compound	symmetry	system	functional	remark	result
monoclinic ZrO2	P21/c	Co on Zr's site, charge -1, spin 2, about C1 symmetry, nucleus: O with 1 Co at 2.01 Å and 2 Zr at 2.03 to 2.04 Å, 2.01 Å from the atom with the most spin	DD-PBE0 on HSE06 geometries	-	isotropic ¹⁷O hyperfine coupling a -14.3 MHz; axial ¹⁷O hyperfine coupling b (A∥ = a + 2b) -5.92 MHz; quadrupole coupling eQVzz/h of ¹⁷O -1.98 MHz; net spin on the atom (in its Voronoi cell) 0.145 electrons
Cu diffusion along the [1-210] symmetric tilt boundary with a (10-11) boundary plane in hcp Ru	-	-	r²SCAN	this method missed its lab check	activation energy including any defect formation (along [1-210]) 3.85 eV; activation energy including any defect formation (along [10-1-2]) 4.50 eV; activation energy in the easiest direction minus the bulk's -0.89 eV; activation energy in the easiest direction minus the bulk's, plus the segregation energy -1.43 eV
bare hexagonal La2O3(0001)	-	F atom (bonded to 2 La of the surface) of reacted F2 (split into 2 × F (on La)), coverage 0.83 per nm²	r²SCAN ΔSCF on r²SCAN+rVV10 geometries	its lab check passed, but had no case like this; other products may be lower; a little less sure, as it converged slowly	core-level F 1s binding energy (from the vacuum level of the adsorbate-free surface, calibrated to one measured line) 688.26 eV
otherwise clean InAs(110) surface	-	reaction CH3* + H* → CH4(g) (recombinative desorption) at two top atoms that face each other across a trough (In-CH3 and As-H), 1.57 nm² cell	RPBE//r²SCAN+rVV10	r2SCAN+rVV10 missed its lab check on barriers	activation barrier 1.01 eV; reverse barrier (from the adsorbed products) 2.09 eV
4H-SiC	P63mc	Mg on Si's site next to P on C's site, 4H polytype, charge 0, spin 1/2, on the quasi-cubic site of C and the quasi-cubic site of Si, about Cs symmetry, nucleus: C with 3 Si at 1.81 to 1.82 Å and 1 Mg at 2.03 Å, 3.56 Å from the atom with the most spin, mean of 2 alike	HSE06	-	isotropic ¹³C hyperfine coupling a 2.41 MHz; axial ¹³C hyperfine coupling b (A∥ = a + 2b) 3.24 MHz; net spin on the atom (in its Voronoi cell) 0.029 electrons; net s spin on the atom (in its PAW sphere) 0.001 electrons; net p spin on the atom (in its PAW sphere) 0.017 electrons
NbN (niobium nitride)	Fm-3m	in uniaxial strain normal to (111), lateral lattice held	r²SCAN	in r2SCAN the structure is unstable, or nearly so, even before it's strained	strain energy (at 36% tensile strain) 1105.5 meV/atom; strain energy (at 39% tensile strain) 1262.9 meV/atom; strain energy (at 42% tensile strain) 1425.5 meV/atom; strain energy (at 45% tensile strain) 1591.9 meV/atom; strain energy (at 48% tensile strain) 1761.1 meV/atom; strain energy (at 51% tensile strain) 1932.0 meV/atom
CrSi2 (chromium disilicide)	P6_222	C40 structure, in tension along [2-1-10], other stresses relaxed	r²SCAN	-	lowest phonon frequency (over a small supercell's wavevectors without the translations, negative if imaginary, at 15% tensile strain) -0.82 THz
gas-phase DI process e⁻ + FeCl2(CO)2 → 2e⁻ + FeCl2(CO)⁺ + CO	-	-	CCSD(T)//ωB97X-D3(BJ)	not checked against measurements	thermochemical threshold energy at 0 K 9.95 eV
one adsorbed C atom on an Pd(100) substrate	-	-	PBEsol	the saddle lies beneath the surface	distance to the nearest Pd atom (at the easiest hop's saddle) 1.85 Å; height above the clean surface's outermost atom (at the easiest hop's saddle) -0.41 Å; Bader charge (at the easiest hop's saddle) -0.25 e; magnitude of its Hirshfeld spin moment (at the easiest hop's saddle) 0.00 μB
hydrogen-terminated AlN(0001) surface	-	reaction AlCH3(g) → AlCH3* (adsorption of a growth species), H on three top atoms in four, 1.00 nm² cell	r²SCAN+rVV10	not checked against measurements	adsorption energy (negative if bound) -3.36 eV
ZnO (zinc oxide)	-	V_O-Ag_Zn, net spin 0 μB at charge +1 and 1 μB at charge 0	HISS	one charge is never the lowest (negative U); such values missed their lab check	relaxation energy (charge +1, from the geometry of charge 0) 1.20 eV; Huang Rhys factor (charge +1, from the geometry of charge 0) 89; effective phonon energy (charge +1, along the +1/0 configuration coordinate) 12 meV; effective phonon energy (charge 0, along the +1/0 configuration coordinate) 17 meV; emission width at 0 K (hole capture at charge 0) 0.38 eV
theta-alumina	-	Si_Al-Mg_Al, charge 0, C1 symmetry	r²SCAN	-	mean distance from Si to 4 O neighbours (for the defect's Si) 1.644 Å; net spin moment 0 μB
the gas-phase protolysis Pt(MeCp)(CH3)3 + CH3CH2OH → Pt(CH3CH2O)(CH3)3 + MeCpH	-	MeCpH: 1-methylcyclopentadiene	ωB97X-D3(BJ)	-	activation entropy at 298 K and 1 bar (from separated reactants, singlet path) -189.1 J/(mol K); zero-point contribution to the activation enthalpy (from separated reactants, singlet path) -3.2 kJ/mol
alpha-quartz germanium dioxide	-	Ru_Ge	DD-RSH-CAM	-	classical barrier to nonradiative capture (electron capture at charge +1) 2.63 eV
hexagonal wurtzite CdSe (P6₃mc) containing 4.9×10²⁰ Cl per cm³ on Se sites, 2.78% of them	-	periodic array of neutral dopants, at the undoped r2SCAN+rVV10 lattice, no spin-orbit coupling	r²SCAN	the same calculation in HSE06 missed its lab check	Fermi level above the valence band edge 2.160 eV; rise of the absorption edge 1.184 eV; optical effective mass of the electrons 0.338 m_e; unscreened plasma energy 1.41 eV
the aqueous cleavage of the Ga-O bond of GaCl2(H2O)-OGa(OH)2(H2O) (a cluster model of Ga2O3) by HF2⁻	-	3 further explicit waters, etchant at 1 mol/L, a path on which the metal first binds the new group	ωB97M-V/SMD//B3LYP-D4	this method missed its lab check; includes the metal's uptake of water; the metal may hold too few waters; forms with a further bridge, which can be much lower, were left out	Gibbs energy of the reactant complex relative to the separated reactants (25 °C) -2.2 kJ/mol; Gibbs energy of the first transition state relative to the separated reactants (Ga-F forms, 25 °C) 8.5 kJ/mol; Gibbs energy of the first intermediate relative to the separated reactants (with the bond whole and a new group other than water on the metal, 25 °C) -26.8 kJ/mol; Gibbs energy of the second transition state relative to the separated reactants (Ga-F forms and H transfer, 25 °C) -5.1 kJ/mol; Gibbs energy of the second intermediate relative to the separated reactants (with the bond whole and a new group other than water on the metal, 25 °C) -36.4 kJ/mol; Gibbs energy of the third transition state relative to the separated reactants (Ga-O breaks, 25 °C) -6.9 kJ/mol
SrO-terminated (001) surface of tetragonal SrTiO3, bare before adsorbing 7.4 HF per nm²	-	1.21 nm² cell	r²SCAN+rVV10	a rebuilt layer, which a real surface needn't reach	mean Bader charge before the modification (surface O bonded to 1 H of the added atoms) -1.39 e; mean Bader charge after the modification (surface O bonded to 1 H of the added atoms) -1.38 e; mean length of the intact back bonds to Sr, Ti before the modification (surface O bonded to 1 H of the added atoms) 2.528 Å; mean length of the intact back bonds to Sr, Ti after the modification (surface O bonded to 1 H of the added atoms) 2.521 Å
V on Si's site near the interface of SiO2 on the polar faces of 4H-SiC	-	1.3 Å into the 4H-SiC from interface 2, the C face, (000-1), of 4H-SiC against SiO2, at a site bonded to 4 C	r²SCAN	one site in one model; includes a wider rearrangement of the stack; not converged with the cell's size	effective correlation energy U (charge -1) 0.66 eV; effective correlation energy U (charge -2) 0.48 eV
CHCCHCCHC* dissociation into CHCCHCCH* and C* on Rh(100)	-	-	RPBE//rev-vdW-DF2	not checked against measurements	reaction energy (each species adsorbed separately) -0.22 eV
adsorbed AlH(CH3) on RhAl(110) (mixed Al/Rh termination, Al precoverage 15.8 nm⁻²)	-	1.01 nm² cell	optB88-vdW//rev-vdW-DF2	the same calculation in rev-vdW-DF2 missed its lab check on clean surfaces; the surface itself rearranges; an adsorbed state may be short-lived; a bond is so stretched that an adsorbate may be little more than its pieces; the clean surface was searched harder than the layer	change in adsorption energy from the clean surface (positive if weaker) 1.28 eV
CF2 on Ge(100)-(2×1) where every dimer carries one SH on one atom and one H on the other, the SH always on the same side of the row	-	coverage 0.78 per nm², intact	ωB97M-V//r²SCAN+rVV10	not checked against measurements; at best metastable, as a reacted form is lower in r2SCAN+rVV10	adsorption energy (negative if bound) -0.12 eV
β-gallium oxide	C2/m	V_Ga-Hf_Ga, charge 0, spin 1, on the Ga site with 4 O at a mean 1.84 Å and the Ga site with 4 O at a mean 1.84 Å, about C2h symmetry, nucleus: Hf with 6 O at 2.06 Å, part of the defect, 3.68 Å from the atom with the most spin	DD-PBE0 on HSE06 geometries	-	net spin on the atom (in its Voronoi cell) -0.001 electrons
isolated Sc atom on free-standing monolayer octahedral (1T) PtSe2 with one Pt site vacant	-	-	r²SCAN+rVV10	this method missed its lab check; may not be converged; the atom pulls one of the sheet's from its place	energy relative to the free atom (at the transition state for passing through) -5.87 eV; energy relative to bulk Sc (at the transition state for passing through) -1.67 eV; energy relative to an adatom on the pristine sheet (at the transition state for passing through) -1.42 eV
ScI3* → ScI2* + I* on Al/Sc-terminated Al3Sc(111) with 3.4 preadsorbed CH3CH(CH2)CH3 per nm²	-	1.16 nm² cell	optB88-vdW//rev-vdW-DF2	the same calculation in rev-vdW-DF2 missed its lab check on clean surfaces' barriers; the layer rearranges into a higher form than its reference, and a lower one may exist; the barrier may be too high, as the path starts above the reactants' lowest state; the saddle has no imaginary mode on a rigid slab	activation barrier from the adsorbed reactant 0.43 eV
an extra Ni atom in amorphous Nb2O5	-	charge +2, Fermi level at mid-gap, mean over cells' lowest sites	r²SCAN	not checked against measurements; a learned potential made the glass	solution energy (against bulk Ni) -1.51 eV; solution energy (against a free Ni atom) -6.10 eV
one adsorbed Zn atom on an Mg(0001) substrate	-	-	transition-state theory on r²SCAN+rVV10	this method missed its lab check on barriers; only a scale, as the barrier is under 3 kT	rate per path of hopping in the easiest direction (25 °C) 2.6e+11 s⁻¹; rate per path of hopping in the easiest direction (100 °C) 3.7e+11 s⁻¹; rate per path of hopping in the easiest direction (250 °C) 5.7e+11 s⁻¹; rate per path of hopping in the easiest direction (400 °C) 7.1e+11 s⁻¹
CdTe (cadmium telluride)	F-43m	Na on Cd's site at the Cd core of the Frank partial of interstitial type, Burgers vector 1/3⟨111⟩, line along ⟨110⟩, fault plane (111), lowest core structure found, one defect per 18.5 Å of line	r²SCAN	not checked against measurements; includes the potential of a charged line, which depends on the cell	transition level above the bulk valence band (+1/-1, at the core) 0.97 eV
conversion of adsorbed MoO2Br2 and adsorbed SiI3 into adsorbed MoO2Br and adsorbed SiBrI3 on Si-terminated Mo5Si3(110)	-	-	rev-vdW-DF2	this method missed its lab check; close to its periodic image, so may depend on the cell's size; the barrier may be far too high, as the top wasn't joined to the reactant; no saddle, as the path falls straight to the products	energy of the proposed path's top above the separately adsorbed reactants 0.61 eV
monoclinic hafnium oxide	P2_1/c	Si_Hf-C_O, on the O site with 3 Hf neighbours at a mean 2.08 Å, net spin 1 μB at charge +3 and 0 μB at charge +2	DD-r²SCAN + one-dimensional multiphonon theory with HSE06 coupling	it has rearranged away from the named sites; other routes probably dominate; such values missed their lab check badly, and real capture can be far faster	direct multiphonon capture cross-section at 300 K (electron capture at charge +3) 6.6e-21 cm²
otherwise H-terminated Si(001)-(2×1)	-	reaction GeCl3* + H* → GeCl2* + HCl(g) (elimination from an adsorbed fragment; the group's Cl leaves with the other site's H) at the two atoms of one dimer (Si-GeCl3 and Si-H), 2.36 nm² cell	HSE06-D3(BJ)//r²SCAN+rVV10 with a ωB97M-V cluster correction	not checked against measurements; the path's product lies well above the lowest; the saddle may be that of another motion	reverse barrier (from the adsorbed products) 0.04 eV
gaseous SiH2(py)	-	name: dihydrido(pyridine)silicon	binary-encounter-Bethe (BEB) theory on G0W0 levels//ωB97X-D3(BJ)	not checked against measurements	electron-impact ionization rate coefficient (Maxwellian electrons, kT = 2 eV) 1.7e-15 m³/s; electron-impact ionization rate coefficient (Maxwellian electrons, kT = 3 eV) 8.3e-15 m³/s; electron-impact ionization rate coefficient (Maxwellian electrons, kT = 5 eV) 3.8e-14 m³/s; electron-impact ionization rate coefficient (Maxwellian electrons, kT = 10 eV) 1.5e-13 m³/s
GaN (gallium nitride)	-	Mn_Ga-In_Ga, charge +1, spin 3/2, about C1 symmetry, nucleus: Ga with 4 N at 1.93 to 1.99 Å, 3.21 Å from the atom with the most spin	r²SCAN on HSE06 geometries	-	quadrupole coupling eQVzz/h of ⁶⁹Ga 12.5 MHz; net spin on the atom (in its Voronoi cell) 0.013 electrons